[r2SCAN+rVV10] a-SiO2 (4.1 OH/nm²), reaction O-H* + MoCl5 → O-MoCl4* + HCl at a full inhibitor layer of ethanol (bound by EtOH + OH* → C2H5O* + H2O; 3.4 per nm²), less one molecule per cell,, 1.45 nm² of surface per supercell (remark: not checked against measurements; from a constrained structure, not a true saddle; one patch of a glass that a learned potential made; the slab has a lower form): transition-state energy (relative to the separated reactants) = -0.36 eV, activation barrier (from the adsorbed state) = 0.72 eV, shift of the transition-state energy by the inhibitor (inhibited less uninhibited surface, each at its best site) = 0.05 eV
[r2SCAN+rVV10] pristine W(110), reaction Hf(NMe2)4 → C8H23HfN4* + H* (by C-H scission; Hf(NMe2)4 = tetrakis(dimethylamido)hafnium) at a full inhibitor layer of C6H6 (bound by C6H6 → C6H5* + ½ H2; 2.7 per nm²), 1.48 nm² of surface per supercell (remark: not checked against measurements): transition-state energy (relative to the separated reactants) = 0.68 eV, activation barrier (from the adsorbed state) = 1.64 eV, shift of the transition-state energy by the inhibitor (inhibited less uninhibited surface, each at its best site) = 4.30 eV
[rev-vdW-DF2//r2SCAN+rVV10] a-Al2O3 (7.2 OH/nm²), reaction O-H* + MoO2Cl2 → O-MoO2Cl* + HCl at a full inhibitor layer of butylphosphonic acid (bound by BuPO3H2 + OH* → PC4H10O3* + H2O; 5.4 per nm²), less one molecule per cell,, 1.11 nm² of surface per supercell (remark: not checked against measurements; a higher saddle may lie on the way; one patch of a glass that a learned potential made; the reference layer relaxed to a lower form; the slab has a lower form): transition-state energy (relative to the separated reactants) = 0.08 eV, activation barrier (from the adsorbed state) = 0.97 eV
[r2SCAN+rVV10] bare Cu(111), reaction [C4H9O3P]H* + Hf(NMe2)4 → [C4H9O3P]Hf(NMe2)3* + HNMe2 (Hf(NMe2)4 = tetrakis(dimethylamido)hafnium) at a full inhibitor layer of butylphosphonic acid (bound by BuPO3H2 → PC4H10O3* + ½ H2; 5.4 per nm²), less one molecule per cell,, 1.48 nm² cell (remark: not checked against measurements; the reference layer relaxed to a lower form): transition-state energy (relative to the separated reactants) = 0.59 eV, activation barrier (from the adsorbed state) = 1.14 eV, reaction energy (from the separated reactants to the adsorbed products) = 0.52 eV, reaction energy (from the separated reactants to the separated products) = 0.03 eV
[RPBE//r2SCAN+rVV10] clean Si(001)-(2×1), reaction NH3(g) → NH2* + H* (dissociative adsorption) at neighbouring atoms of two dimers in one row (bare Ge and bare Ge), slab model with a 2.36 nm² lateral cell (remark: r2SCAN+rVV10 missed its lab check on barriers; a state with two lone dangling bonds may have a lower, spin-polarized form): transition-state energy (relative to the separated reactants) = 0.55 eV, reverse barrier = 0.70 eV
[rev-vdW-DF2 on r2SCAN+rVV10 geometries] porous organosilicate glass (SiCOH) with two methyl groups to three Si (modelled as Si27C18O45H54), reaction Si-O + H2 → Si-H + H-O of one molecule with one Si-O bond, at one 1.62 Å bond picked for a low transition state, with the attacked Si bonded to 3 O and 1 C, and the leaving O to 2 Si at an angle of 136° to the bond (remark: barely checked against measurements; the glass is a bond-switching model; probably about 0.2 eV too low, to judge by coupled cluster on molecules): transition-state energy (relative to the free gas and the empty glass) = 2.41 eV, activation barrier (from the molecule's lowest state beside the bond) = 2.52 eV
[optB88-vdW//r2SCAN+rVV10] TiN(100) (clean surface), reaction Mo(PhEt)2 → Mo(PhEt)* + PhEt* (Mo(PhEt)2 = bis(ethylbenzene)molybdenum) at a full inhibitor layer of butanal (bound by butanal → C4H7O* + ½ H2; 5.6 per nm²), 1.78 nm² of surface per supercell (remark: not checked against measurements; a structure isn't fully relaxed; a surface atom is drawn up, over an unknown barrier; from a constrained structure, not a true saddle; the inhibitors move aside, over an unknown barrier): transition-state energy (relative to the separated reactants) = 7.20 eV, shift of the transition-state energy by the inhibitor (inhibited less uninhibited surface, each at its best site) = 7.36 eV
[r2SCAN+rVV10] pristine Ru(0001), reaction HfCp(NMe2)3 → C11H22HfN3* + H* (by C-H scission; HfCp(NMe2)3 = (cyclopentadienyl)tris(dimethylamido)hafnium) at a full inhibitor layer of butanoic acid (bound by nPrCOOH → C4H7O2* + ½ H2; 6.3 per nm²), less one molecule per cell,, 1.57 nm² of surface per supercell (remark: not checked against measurements; from a constrained structure, not a true saddle): transition-state energy (relative to the separated reactants) = 4.37 eV, activation barrier (from the adsorbed state) = 5.04 eV, shift of the transition-state energy by the inhibitor (inhibited less uninhibited surface, each at its best site) = 7.43 eV
[rev-vdW-DF2//r2SCAN+rVV10] amorphous Si3N4 film surface with NH2 and NH site densities of 4.3 and 4.3 nm⁻², respectively, reaction N-H* + SiH(NMe2)3 → N-Si(NMe2)3* + H2 (SiH(NMe2)3 = tris(dimethylamino)silane), 1.16 nm² of surface per supercell (remark: r2SCAN+rVV10 missed its lab check on barriers; its edge-sharing tetrahedra may be unusually reactive; one patch of a glass that a learned potential made; the slab has a lower form): transition-state energy (relative to the separated reactants) = 1.14 eV
[r2SCAN+rVV10] a-HfO2 (6.7 OH/nm²), reaction Hf(NMe2)4 → HfC8H24N4(H)* (in which the surface's O-H bond parts, with what it took from the surface in brackets; Hf(NMe2)4 = tetrakis(dimethylamido)hafnium) at a full inhibitor layer of 1,3-dimethylimidazol-2-ylidene (bound by IMe + H* → C5H9N2*; 0.8 per nm²), 1.19 nm² of surface per supercell (remark: not checked against measurements; one patch of a glass that a learned potential made): transition-state energy (relative to the separated reactants) = -1.34 eV, shift of the transition-state energy by the inhibitor (inhibited less uninhibited surface, each at its best site) = 1.11 eV
[rev-vdW-DF2//r2SCAN+rVV10] pristine Mo(110), reaction [C4H7O]* + Mo(CO)6 → [C4H7O]Mo(CO)5* + CO at a full inhibitor layer of butanal (bound by butanal → C4H7O* + ½ H2; 5.9 per nm²), 1.54 nm² of surface per supercell (remark: not checked against measurements; from a constrained structure, not a true saddle): transition-state energy (relative to the separated reactants) = 3.77 eV, activation barrier (from the adsorbed state) = 4.16 eV